Simulation summary

Q: What does DFT (r2SCAN) give for HfTi2V (No. 123)?
A: The size of the Ti NMR quadrupolar coupling CQ is 5.97 MHz, the max. NQR freq. (Ti) is 1.28 MHz, the principal component of the electric field gradient at the vanadium site is 1.57 ×10²¹ V/m², the V quadrupolar asymmetry parameter ηQ is 0.00, the size of the V NMR quadrupolar coupling CQ is 1.98 MHz and the max. NQR freq. (V) is 0.424 MHz.